scalar-relativistic ωB97M-V predicts that a neutral Na atom interacting with a second neutral Na atom in vacuum (lowest electronic state found, relative to the separate atoms) (remark: not checked against measurements) has an interaction potential at an internuclear distance of 0.8 Å of 92.08 eV, an interaction potential at an internuclear distance of 0.9 Å of 56.13 eV, an interaction potential at an internuclear distance of 1 Å of 34.19 eV, an interaction potential at an internuclear distance of 1.1 Å of 21.11 eV, an interaction potential at an internuclear distance of 1.2 Å of 13.29 eV and an interaction potential at an internuclear distance of 1.3 Å of 8.559 eV.
optB88-vdW//rev-vdW-DF2 gives the reaction Ti(NH)Cl3* → Ti(HCl)NCl2* on N/Ti-terminated TiN(100) (remark: this method puts whole depositions too far uphill; a bond is so stretched that an adsorbate may be little more than its pieces) a ΔE of reaction with adsorbates at infinite separation of 2.31 eV.
DFT (r2SCAN) gives the Zr vacancy on Si-terminated C49 ZrSi2(130) (ideal cut, lowest-energy termination) (remark: not checked against measurements; its lowest form is Si vacancy plus Zr vacancy plus Si adatom; a lower path may exist; a lower form of the defect may exist; this ideal face wouldn't be stable in equilibrium) a ν_0 along [001] from the Vineyard formula of 98 THz and an imaginary frequency of the transition state for diffusion along [001] (absolute value) of 1.2 THz.
PBE0-D3(BJ)//ωB97X-D3(BJ) gives the reaction ZrF2(OH)(g) + e⁻ → ZrF(OH)⁺(g) + F(g) + 2e⁻ (remark: not checked against measurements) a thermodynamic threshold energy at 0 K of 13.46 eV.
rev-vdW-DF2 on r²SCAN+rVV10 geometries predicts that one N2 molecule in sp²-bonded amorphous phase of BN (at one cell's bottleneck, in a ring of 5 B and 5 N atoms, centred 1.93 Å from the nearest atom of the undisturbed glass, closest contact N to B 1.95 Å) (remark: not checked against measurements; the glass is a bond-switching model; for the intact gas, which may also react with the glass) has an activation energy of permeability (peak of the lowest-barrier path across the glass, gas-phase reference) of 5.30 eV and an overall diffusion barrier along the optimal minimum-energy path (MEP) through the glass, referenced to the lowest-energy site of 5.68 eV.
r²SCAN+rVV10 predicts that Ir(acac)3 on hydroxylated α-Al2O3(0001) (15.3 bridging OH/nm²) (coverage 0.73 per nm², intact) has an adsorption-induced deformation energy of the surface of 0.04 eV, an adsorbate distortion energy of 0.02 eV, an adsorbate-surface interaction energy relative to the deformed fragments of -0.92 eV and a non-local dispersion part of the adsorption energy of -0.60 eV.
r²SCAN+rVV10 predicts that a single Ru adatom at a B step (with a triangular microfacet) of fcc Co(111) (remark: this method missed its lab check on metal adatoms) has an adatom binding energy at the foot of the step, relative to the free atom (negative if bound) of -5.945 eV.
rev-vdW-DF2 gives ring cleavage of surface-bound cyclo[CCCH(O)CHCH] to give the open-chain species CCHCHCH(C)O* on Ir(211) a r‡(C–C), breaking bond of 1.87 Å, a magnitude of the TS imaginary frequency with the slab atoms held fixed of 532 cm-1, a net charge on the adsorbate at the saddle point (Bader partitioning) of -1.00 e and a ΔZPE‡ (forward) of -0.08 eV.
DFT (r2SCAN) gives a gallium-site vacancy (VGa) in wurtzite gallium nitride [P63mc, No. 186] (net spin 0 μB at charge +1 and 1 μB at charge 0, in a metastable form at charge 0) (remark: the spin is unsure; may be a broken-symmetry spin state; such values missed their lab check) an emission FWHM at 0 K for electron capture in charge state +1 of 0.31 eV.
RPBE on rescaled r²SCAN geometries gives a freestanding (111) thin film (t = 1.84 nm) of cobalt disilicide [Fm-3m, No. 225] (18 atomic layers, both faces Si-terminated and cut 0.77 Å above the next Co layer, with 8.2 O atoms/nm² adsorbed in an ordered layer on the top face) a density of states at the Fermi energy per conductor atom of 0.459 states/(eV atom).
scalar-relativistic Hartree-Fock predicts that a neutral Cu atom interacting with a neutral Bi atom in vacuum (lowest electronic state found, relative to the separate atoms) (remark: not checked against measurements; lacks spin-orbit coupling, which matters here) has an interaction potential at an internuclear distance of 1.8 Å of 6.111 eV, an interaction potential at an internuclear distance of 2 Å of 2.348 eV and an interaction potential at an internuclear distance of 2.2 Å of 0.696 eV.
LAK on r²SCAN geometries predicts that an O atom (bonded to 1 In and 2 Ga; 3.23 Å from the defect) at an O vacancy holding two H (charge 0; as two H on metals; the missing O was bonded to 4 In; nearest metals In at 2.1 Å, In at 2.2 Å, In at 2.6 Å, In at 2.6 Å and In at 3.3 Å) in amorphous multicomponent oxide with In, Ga and Zn cations in a mole ratio of 4:2:3 (remark: such values missed their lab check; a learned potential made the glass) has a C_Q(¹⁷O) of 4.37 MHz.